Compound	Case	Method	Remark	Stable charge with the Fermi level at the VBM of 4H-SiC [e]	Stable charge with the Fermi level at the CBM of 4H-SiC [e]
near-interface Si_C in SiO<sub>2</sub>/4H-SiC (polar faces)	3.8 Å into the 4H-SiC from interface 1, the Si face, (0001), of 4H-SiC against SiO2, at a site bonded to 4 Si	HISS	one site in one model; shallow levels aren't counted	1	0.00